Simulation summary

[Boltzmann equation in r²SCAN+U, with Mg's mass set to 58.7] MgNi4O8 in R-3m, rhombohedral, temperature: 300, mass of: Mg, mass: 58.7 (remark: without scattering by spins): lattice thermal conductivity along b at 300 K by the Boltzmann equation in r2SCAN+U, with one element's mass changed = 32.00 W/(m K), lattice thermal conductivity along c at 300 K by the Boltzmann equation in r2SCAN+U, with one element's mass changed = 8.86 W/(m K)
[Boltzmann equation in r²SCAN+U, with Te's mass set to 209] NiTeO4 in I41md, tetragonal, temperature: 300, mass of: Te, mass: 209.0 (remark: without scattering by spins): lattice thermal conductivity along b at 300 K by the Boltzmann equation in r2SCAN+U, with one element's mass changed = 15.86 W/(m K), lattice thermal conductivity along c at 300 K by the Boltzmann equation in r2SCAN+U, with one element's mass changed = 17.96 W/(m K)
[Boltzmann equation in r²SCAN+U, with Ni's mass set to 24.3] dinickel orthosilicate in Fd-3m, cubic, temperature: 300, mass of: Ni, mass: 24.3 (remark: without scattering by spins): lattice thermal conductivity along b at 300 K by the Boltzmann equation in r2SCAN+U, with one element's mass changed = 38.99 W/(m K), lattice thermal conductivity along c at 300 K by the Boltzmann equation in r2SCAN+U, with one element's mass changed = 38.99 W/(m K)
[Boltzmann equation in r²SCAN+U, with Nd's mass set to 40] huntite-type neodymium iron borate, temperature: 300, mass of: Nd, mass: 40.0 (remark: without scattering by spins): lattice thermal conductivity along b at 300 K by the Boltzmann equation in r2SCAN+U, with one element's mass changed = 4.07 W/(m K), lattice thermal conductivity along c at 300 K by the Boltzmann equation in r2SCAN+U, with one element's mass changed = 4.65 W/(m K)
[Boltzmann equation in r²SCAN+U, with Eu's mass set to 87.6] EuCu3O4 in Pm-3n, cubic, temperature: 300, mass of: Eu, mass: 87.6 (remark: without scattering by electrons or spins; metallic, and in good metals electrons carry most of the heat; the lattice part leaves out scattering by electrons, so may be too high): lattice thermal conductivity along b at 300 K by the Boltzmann equation in r2SCAN+U, with one element's mass changed = 6.07 W/(m K), lattice thermal conductivity along c at 300 K by the Boltzmann equation in r2SCAN+U, with one element's mass changed = 6.07 W/(m K)
[Boltzmann equation in r²SCAN+U+rVV10, with Cl's mass set to 79.9] ScCrCl6 in P-31c, temperature: 300, mass of: Cl, mass: 79.9 (remark: without scattering by spins): lattice thermal conductivity along b at 300 K by the Boltzmann equation in r2SCAN+U, with one element's mass changed = 3.31 W/(m K), lattice thermal conductivity along c at 300 K by the Boltzmann equation in r2SCAN+U, with one element's mass changed = 0.61 W/(m K)
[Boltzmann equation in r²SCAN+U, with Bi's mass set to 70] Bi2FeGaO6 in P1, triclinic, temperature: 300, mass of: Bi, mass: 70.0 (remark: without scattering by spins): lattice thermal conductivity along b at 300 K by the Boltzmann equation in r2SCAN+U, with one element's mass changed = 2.31 W/(m K), lattice thermal conductivity along c at 300 K by the Boltzmann equation in r2SCAN+U, with one element's mass changed = 2.25 W/(m K)
[Boltzmann equation in r²SCAN+U, with Te's mass set to 61] GaCrTeO6 in P42nm, tetragonal, temperature: 300, mass of: Te, mass: 61.0 (remark: without scattering by spins): lattice thermal conductivity along b at 300 K by the Boltzmann equation in r2SCAN+U, with one element's mass changed = 25.57 W/(m K), lattice thermal conductivity along c at 300 K by the Boltzmann equation in r2SCAN+U, with one element's mass changed = 30.56 W/(m K)
[Boltzmann equation in r²SCAN+U, with Al's mass set to 55.9] La2FeAlO6 in R-3, rhombohedral, temperature: 300, mass of: Al, mass: 55.9 (remark: without scattering by spins): lattice thermal conductivity along b at 300 K by the Boltzmann equation in r2SCAN+U, with one element's mass changed = 3.25 W/(m K), lattice thermal conductivity along c at 300 K by the Boltzmann equation in r2SCAN+U, with one element's mass changed = 3.94 W/(m K)
[Boltzmann equation in r²SCAN+U, with Mn's mass set to 24.3] MnTi2O2(PO4)2 in P21/c, temperature: 300, grain: 20, mass of: Mn, mass: 24.3 (remark: without scattering by spins): lattice thermal conductivity along b at 300 K by the Boltzmann equation in r2SCAN+U, with one element's mass changed = 4.09 W/(m K), lattice thermal conductivity along c at 300 K by the Boltzmann equation in r2SCAN+U, with one element's mass changed = 4.37 W/(m K), mean lattice thermal conductivity in grains of 20 nm at 300 K by the Boltzmann equation in r2SCAN+U, with one element's mass changed = 2.52 W/(m K)
[Boltzmann equation in r²SCAN+U, with Ba's mass set to 55] 9R-barium manganese trioxide in R-3m, rhombohedral, temperature: 300, mass of: Ba, mass: 55.0 (remark: without scattering by spins): lattice thermal conductivity along b at 300 K by the Boltzmann equation in r2SCAN+U, with one element's mass changed = 7.47 W/(m K), lattice thermal conductivity along c at 300 K by the Boltzmann equation in r2SCAN+U, with one element's mass changed = 8.58 W/(m K)
[Boltzmann equation in r²SCAN+U, with Ta's mass set to 41.5] Mg2Ni2Ta2O9 in P-3c1, trigonal, temperature: 300, grain: 50, mass of: Ta, mass: 41.5 (remark: without scattering by spins): lattice thermal conductivity along b at 300 K by the Boltzmann equation in r2SCAN+U, with one element's mass changed = 8.30 W/(m K), lattice thermal conductivity along c at 300 K by the Boltzmann equation in r2SCAN+U, with one element's mass changed = 8.20 W/(m K), mean lattice thermal conductivity in grains of 50 nm at 300 K by the Boltzmann equation in r2SCAN+U, with one element's mass changed = 4.45 W/(m K)
[Boltzmann equation in r²SCAN+U, with Sr's mass set to 226] SrMn2O(PO4)2 in C2, monoclinic, temperature: 300, mass of: Sr, mass: 226.0 (remark: without scattering by spins): lattice thermal conductivity along b at 300 K by the Boltzmann equation in r2SCAN+U, with one element's mass changed = 1.95 W/(m K), lattice thermal conductivity along c at 300 K by the Boltzmann equation in r2SCAN+U, with one element's mass changed = 1.10 W/(m K)